{"compound": "InAl3P4", "space_group": "Amm2", "method": "r2SCAN", "calculated electronic band gap [eV]": 1.7}
{"compound": "Ga₅PtU", "space_group": "P4/mmm", "method": "PBEsol+SOC", "remark": "not the ground state; doubtful", "net magnetization [μB per atom]": 0.1}
{"compound": "CoP₂O₆", "space_group": "P3̄1m", "method": "HSE06", "remark": "not the ground state; doubtful: it includes the strain energy of another functional's geometry", "E_f [eV per atom]": -2.1}
{"compound": "AgNbHfMg", "space_group": "P4mm", "method": "PBEsol", "min. optical phonon freq. at Γ (imag. as negative) [cm^-1]": 69.83, "R at 589 nm [%]": 61.01, "index of refraction at 589 nm": 2.523, "extinction coefficient κ (λ = 589 nm)": 3.670, "index of refraction at 193 nm": 1.214, "extinction coefficient κ (λ = 193 nm)": 1.969}
{"compound": "chalcopyrite SnCdP₂", "space_group": "I4̄2d", "system": "+2% (100) biaxial strain, out-of-plane dimension fixed", "method": "r2SCAN", "calculated direct band gap [eV]": 0.608, "experiment": "unstrained SnCdP2 (chalcopyrite, I-42d): band gap = 1.17 eV"}
{"compound": "LaFe2C2", "space_group": "I4/mmm", "method": "PBEsol+SOC", "density of states within about 0.2 eV of the Fermi energy [states/eV per atom]": 0.679}
{"compound": "Cu2InGa4", "space_group": "C2/m", "system": "-1.5% biaxial strain in the (100) plane", "method": "r2SCAN", "maximum first-shell bond length around gallium [Å]": 3.103, "strain perpendicular to the (100) plane [%]": 1.356}
{"compound": "Cd2ZnSSe2", "space_group": "Cmc21", "system": "+2.4% uniaxial strain along [100], other dimensions held", "method": "r2SCAN", "calculated electronic band gap [eV]": 1.4}
{"compound": "NbTiVS₆", "space_group": "Cm", "system": "-2.25% [010] uniaxial strain", "method": "PBEsol+DMFT", "maximum PM-phase persistent d-shell moment [μ_B]": 0.710, "largest instantaneous d-shell moment m_inst [μ_B]": 1.863, "mass enhancement factor": 1.423}
{"compound": "Ta5Nb3Mn4In4", "space_group": "I4mm", "system": "at 5 GPa", "method": "PBEsol", "volume per atom [A^3/atom]": 16}
{"compound": "AlAgSe₂", "space_group": "P4̄m2", "system": "+3% (001) biaxial strain", "method": "r2SCAN", "strong-absorption edge at α = 10 × 10⁴ cm⁻¹ [eV]": 2.958, "R at 589 nm [%]": 21.48, "index of refraction at 589 nm": 2.715, "extinction coefficient κ (λ = 589 nm)": 0.169, "index of refraction at 193 nm": 2.255, "extinction coefficient κ (λ = 193 nm)": 1.877, "experiment": "unstrained AlAgSe2 (chalcopyrite, I-42d): refractive index = 2.47"}
{"compound": "NaCaScF6", "space_group": "P3", "method": "PET-MAD-S 1.6 (machine-learned potential)", "volume per atom [A^3/atom]": 11}